Formula; Space group; Method; E_form [eV per atom]
L12 MnPt3; No. 221; revTPSS; -0.37